Calculated properties

r2SCAN meta-GGA gives the bound Ar–vacancy pair, with the vacancy on the Al site, in AlTi₂C (P6₃/mmc) (Ar next to 6 Ti and 6 Al) (remark: not checked against measurements) an interstitial Ar–vacancy binding energy without zero-point correction (positive = attractive) of 3.69 eV and an Eb of interstitial Ar to the vacancy (with ZPE, Eb > 0 for attraction) of 3.71 eV.
RPBE on rescaled r²SCAN geometries predicts that the bound Ar–vacancy pair, with the vacancy on the Ti site, in TiSi (Pnma) (Ar next to 7 Si and 4 Ti) (remark: not checked against measurements; the small cell strains the interstitial, raising its energy) has an interstitial Ar–vacancy binding energy without zero-point correction (positive = attractive) of 4.27 eV and a trapping energy of interstitial argon at the vacancy (positive if trapping is favourable, including r2SCAN zero-point energy) of 4.28 eV.
r²SCAN+rVV10 on rescaled r²SCAN geometries predicts that the bound Ar–vacancy pair, with the vacancy on the Ta site, in Ta₂N (P3̄1m) (Ar next to 4 N and 5 Ta) (remark: not checked against measurements; the lowest interstitial has a host atom off its site, which may take a high barrier to reach; in the undisturbed crystal it would dissolve less, bind to vacancies more strongly and perhaps move faster) has an interstitial Ar–vacancy binding energy without zero-point correction (positive = attractive) of 6.48 eV and a trapping energy of interstitial argon at the vacancy (positive if trapping is favourable, including r2SCAN zero-point energy) of 6.49 eV.
r2SCAN meta-GGA gives the bound Ar–vacancy pair, with the vacancy on the Ni site, in Ni₂Si (Pnma) (the lowest of the inequivalent Ni sites, Ar next to 10 Ni and 6 Si) (remark: not checked against measurements; the whole cell distorts with the interstitial, so it may depend much on the cell's size; the small cell strains the interstitial, raising its energy; includes the vacancy's move to another kind of site) an interstitial Ar–vacancy binding energy without zero-point correction (positive = attractive) of 3.09 eV and an Eb of interstitial Ar to the vacancy (with ZPE, Eb > 0 for attraction) of 3.09 eV.